DFT results

formula, space group, functional, heat of formation [eV atom⁻¹]
InSCl, F-43m, r2SCAN+rVV10, -1.0